Calculations on Mg2RhSi2 (space group C2/m) with DFT (r2SCAN) yield an interband part of Im ε(ω) at a photon energy of 3 eV of 17 and an interband part of Im ε(ω) at a photon energy of 5 eV of 7.2.
Calculations on La<sub>2</sub>Ir<sub>5</sub>Ge<sub>3</sub> (space group Ibam, #72) with DFT (r2SCAN) yield an interband part of Im ε(ω) at a photon energy of 0.5 eV of 75, an interband part of Im ε(ω) at a photon energy of 0.75 eV of 51, an interband part of Im ε(ω) at a photon energy of 1 eV of 39, an interband part of Im ε(ω) at a photon energy of 1.25 eV of 29, an interband part of Im ε(ω) at a photon energy of 1.5 eV of 24 and an interband part of Im ε(ω) at a photon energy of 2 eV of 19.
With DFT (r2SCAN), we obtain for BaNiAuSn2 (space group P4/nmm) an interband part of Im ε(ω) at a photon energy of 3 eV of 8.5 and an interband part of Im ε(ω) at a photon energy of 5 eV of 6.6.
Calculations on Pd<sub>8</sub>InGa<sub>2</sub> (space group Immm, #71) with DFT (r2SCAN) yield an interband part of Im ε(ω) at a photon energy of 0.5 eV of 73, an interband part of Im ε(ω) at a photon energy of 0.75 eV of 37, an interband part of Im ε(ω) at a photon energy of 1 eV of 28, an interband part of Im ε(ω) at a photon energy of 1.25 eV of 31, an interband part of Im ε(ω) at a photon energy of 1.5 eV of 26 and an interband part of Im ε(ω) at a photon energy of 2 eV of 21.
Calculations on PdPtAuZn (space group P4mm, #99) with DFT (r2SCAN) yield an interband part of Im ε(ω) at a photon energy of 0.5 eV of 27, an interband part of Im ε(ω) at a photon energy of 0.75 eV of 17, an interband part of Im ε(ω) at a photon energy of 1 eV of 15, an interband part of Im ε(ω) at a photon energy of 1.25 eV of 16, an interband part of Im ε(ω) at a photon energy of 1.5 eV of 20 and an interband part of Im ε(ω) at a photon energy of 2 eV of 19.
Calculations on SrRhZn11 (space group C2/m) with DFT (r2SCAN) yield an interband part of Im ε(ω) at a photon energy of 0.5 eV of 122, an interband part of Im ε(ω) at a photon energy of 0.75 eV of 74, an interband part of Im ε(ω) at a photon energy of 1 eV of 56, an interband part of Im ε(ω) at a photon energy of 1.25 eV of 40, an interband part of Im ε(ω) at a photon energy of 1.5 eV of 27 and an interband part of Im ε(ω) at a photon energy of 2 eV of 19.
Calculations on ZnGa<sub>5</sub>Al<sub>4</sub> (space group C2/m, #12) with DFT (r2SCAN) yield an interband part of Im ε(ω) at a photon energy of 0.5 eV of 162, an interband part of Im ε(ω) at a photon energy of 0.75 eV of 95, an interband part of Im ε(ω) at a photon energy of 1 eV of 65, an interband part of Im ε(ω) at a photon energy of 1.25 eV of 53, an interband part of Im ε(ω) at a photon energy of 1.5 eV of 44 and an interband part of Im ε(ω) at a photon energy of 2 eV of 34.
With DFT (r2SCAN), we obtain for RhGaSn<sub>3</sub> (space group C2/m, #12) an interband part of Im ε(ω) at a photon energy of 0.5 eV of 64, an interband part of Im ε(ω) at a photon energy of 0.75 eV of 47, an interband part of Im ε(ω) at a photon energy of 1 eV of 48, an interband part of Im ε(ω) at a photon energy of 1.25 eV of 41, an interband part of Im ε(ω) at a photon energy of 1.5 eV of 38 and an interband part of Im ε(ω) at a photon energy of 2 eV of 34.
Calculations on NpOs<sub>2</sub> (space group Fd-3m, #227) with DFT (r2SCAN) yield an interband part of Im ε(ω) at a photon energy of 3 eV of 22 and an interband part of Im ε(ω) at a photon energy of 5 eV of 12.
Calculations on Sb(SO<sub>4</sub>)<sub>2</sub> (space group P-3m1, #164) with r²SCAN+rVV10 yield an interband part of Im ε(ω) at a photon energy of 3 eV of 0.20 and an interband part of Im ε(ω) at a photon energy of 5 eV of 2.7.
With DFT (r2SCAN), we obtain for Ca<sub>3</sub>Zn<sub>4</sub>Ge<sub>4</sub> (space group Immm, #71) an interband part of Im ε(ω) at a photon energy of 3 eV of 25 and an interband part of Im ε(ω) at a photon energy of 5 eV of 5.8.
With DFT (r2SCAN), we obtain for CaCr<sub>4</sub>C<sub>4</sub> (space group I4/m, #87) an interband part of Im ε(ω) at a photon energy of 3 eV of 12 and an interband part of Im ε(ω) at a photon energy of 5 eV of 10.
With DFT (r2SCAN), we obtain for CeYSeS (space group R3m, #160) an interband part of Im ε(ω) at a photon energy of 0.5 eV of 67, an interband part of Im ε(ω) at a photon energy of 0.75 eV of 44, an interband part of Im ε(ω) at a photon energy of 1 eV of 30, an interband part of Im ε(ω) at a photon energy of 1.25 eV of 15, an interband part of Im ε(ω) at a photon energy of 1.5 eV of 9.9 and an interband part of Im ε(ω) at a photon energy of 2 eV of 5.2.
Calculations on LaCu3Al2 (space group Cmmm) with DFT (r2SCAN) yield an interband part of Im ε(ω) at a photon energy of 3 eV of 12 and an interband part of Im ε(ω) at a photon energy of 5 eV of 9.3.
Calculations on Mg<sub>2</sub>Al<sub>3</sub>B<sub>10</sub> (space group P6/mmm, #191) with DFT (r2SCAN) yield an interband part of Im ε(ω) at a photon energy of 3 eV of 3.4 and an interband part of Im ε(ω) at a photon energy of 5 eV of 14.
Calculations on η-carbide W<sub>6</sub>Ni<sub>6</sub>C with DFT (r2SCAN) yield an interband part of Im ε(ω) at a photon energy of 3 eV of 20 and an interband part of Im ε(ω) at a photon energy of 5 eV of 11.
With DFT (r2SCAN), we obtain for Sr2RhZn3Sn4 (space group P-4m2) an interband part of Im ε(ω) at a photon energy of 3 eV of 11 and an interband part of Im ε(ω) at a photon energy of 5 eV of 6.7.
With DFT (r2SCAN), we obtain for RuZnP (space group Pnma, #62) an interband part of Im ε(ω) at a photon energy of 0.5 eV of 30, an interband part of Im ε(ω) at a photon energy of 0.75 eV of 14, an interband part of Im ε(ω) at a photon energy of 1 eV of 11, an interband part of Im ε(ω) at a photon energy of 1.25 eV of 14, an interband part of Im ε(ω) at a photon energy of 1.5 eV of 19 and an interband part of Im ε(ω) at a photon energy of 2 eV of 16.
With DFT (r2SCAN), we obtain for Mg3Cu2 (space group P4/mbm) an interband part of Im ε(ω) at a photon energy of 3 eV of 4.0 and an interband part of Im ε(ω) at a photon energy of 5 eV of 2.3.
With DFT (r2SCAN), we obtain for Ti<sub>3</sub>Ni<sub>2</sub>IrAl<sub>3</sub> (space group P-62m, #189) an interband part of Im ε(ω) at a photon energy of 3 eV of 17 and an interband part of Im ε(ω) at a photon energy of 5 eV of 7.8.
Calculations on Ti6AuC4 (space group Cmcm) with DFT (r2SCAN) yield an interband part of Im ε(ω) at a photon energy of 3 eV of 15 and an interband part of Im ε(ω) at a photon energy of 5 eV of 9.4.
Calculations on CrRh<sub>2</sub>Au (space group P4/mmm, #123) with DFT (r2SCAN) yield an interband part of Im ε(ω) at a photon energy of 0.5 eV of 106, an interband part of Im ε(ω) at a photon energy of 0.75 eV of 79, an interband part of Im ε(ω) at a photon energy of 1 eV of 59, an interband part of Im ε(ω) at a photon energy of 1.25 eV of 55, an interband part of Im ε(ω) at a photon energy of 1.5 eV of 47 and an interband part of Im ε(ω) at a photon energy of 2 eV of 33.
Calculations on ordered Zr<sub>0.5</sub>Ti<sub>0.5</sub>Sb (space group P2<sub>1</sub>, #4) with DFT (r2SCAN) yield an interband part of Im ε(ω) at a photon energy of 0.5 eV of 27, an interband part of Im ε(ω) at a photon energy of 0.75 eV of 21, an interband part of Im ε(ω) at a photon energy of 1 eV of 22, an interband part of Im ε(ω) at a photon energy of 1.25 eV of 22, an interband part of Im ε(ω) at a photon energy of 1.5 eV of 21 and an interband part of Im ε(ω) at a photon energy of 2 eV of 18.
Calculations on Ca<sub>2</sub>Mg<sub>3</sub>Pd<sub>4</sub> (space group Cmce, #64) with DFT (r2SCAN) yield an interband part of Im ε(ω) at a photon energy of 0.5 eV of 132, an interband part of Im ε(ω) at a photon energy of 0.75 eV of 65, an interband part of Im ε(ω) at a photon energy of 1 eV of 34, an interband part of Im ε(ω) at a photon energy of 1.25 eV of 25, an interband part of Im ε(ω) at a photon energy of 1.5 eV of 17 and an interband part of Im ε(ω) at a photon energy of 2 eV of 10.
With DFT (r2SCAN), we obtain for Cu3Ag (space group C2/m) an interband part of Im ε(ω) at a photon energy of 3 eV of 6.3 and an interband part of Im ε(ω) at a photon energy of 5 eV of 5.0.
With DFT (r2SCAN), we obtain for ordered ZnIn<sub>1.5</sub>Ga<sub>3.5</sub> (space group P2/m, #10) an interband part of Im ε(ω) at a photon energy of 0.5 eV of 203, an interband part of Im ε(ω) at a photon energy of 0.75 eV of 119, an interband part of Im ε(ω) at a photon energy of 1 eV of 82, an interband part of Im ε(ω) at a photon energy of 1.25 eV of 54, an interband part of Im ε(ω) at a photon energy of 1.5 eV of 40 and an interband part of Im ε(ω) at a photon energy of 2 eV of 25.
Calculations on Ca<sub>2</sub>GaSn<sub>2</sub> (space group C2/m, #12) with DFT (r2SCAN) yield an interband part of Im ε(ω) at a photon energy of 3 eV of 15 and an interband part of Im ε(ω) at a photon energy of 5 eV of 5.9.
With DFT (r2SCAN), we obtain for CsCl-type PdIn an interband part of Im ε(ω) at a photon energy of 0.5 eV of 5.2, an interband part of Im ε(ω) at a photon energy of 0.75 eV of 1.6, an interband part of Im ε(ω) at a photon energy of 1 eV of 0.91, an interband part of Im ε(ω) at a photon energy of 1.25 eV of 1.3, an interband part of Im ε(ω) at a photon energy of 1.5 eV of 2.3 and an interband part of Im ε(ω) at a photon energy of 2 eV of 5.0.
With DFT (r2SCAN), we obtain for La3Ni2Si3 (space group Cmcm) an interband part of Im ε(ω) at a photon energy of 0.5 eV of 49, an interband part of Im ε(ω) at a photon energy of 0.75 eV of 38, an interband part of Im ε(ω) at a photon energy of 1 eV of 27, an interband part of Im ε(ω) at a photon energy of 1.25 eV of 23, an interband part of Im ε(ω) at a photon energy of 1.5 eV of 18 and an interband part of Im ε(ω) at a photon energy of 2 eV of 15.
Calculations on LaPdCuAl (space group R3m, #160) with DFT (r2SCAN) yield an interband part of Im ε(ω) at a photon energy of 0.5 eV of 67, an interband part of Im ε(ω) at a photon energy of 0.75 eV of 32, an interband part of Im ε(ω) at a photon energy of 1 eV of 19, an interband part of Im ε(ω) at a photon energy of 1.25 eV of 24, an interband part of Im ε(ω) at a photon energy of 1.5 eV of 20 and an interband part of Im ε(ω) at a photon energy of 2 eV of 9.6.
Calculations on TiFeRuRh (space group F-43m, #216) with DFT (r2SCAN) yield an interband part of Im ε(ω) at a photon energy of 0.5 eV of 42, an interband part of Im ε(ω) at a photon energy of 0.75 eV of 41, an interband part of Im ε(ω) at a photon energy of 1 eV of 38, an interband part of Im ε(ω) at a photon energy of 1.25 eV of 31, an interband part of Im ε(ω) at a photon energy of 1.5 eV of 29 and an interband part of Im ε(ω) at a photon energy of 2 eV of 37.
With DFT (r2SCAN), we obtain for HfZr<sub>2</sub>Sb<sub>2</sub> (space group P4/mbm, #127) an interband part of Im ε(ω) at a photon energy of 0.5 eV of 54, an interband part of Im ε(ω) at a photon energy of 0.75 eV of 46, an interband part of Im ε(ω) at a photon energy of 1 eV of 36, an interband part of Im ε(ω) at a photon energy of 1.25 eV of 32, an interband part of Im ε(ω) at a photon energy of 1.5 eV of 26 and an interband part of Im ε(ω) at a photon energy of 2 eV of 18.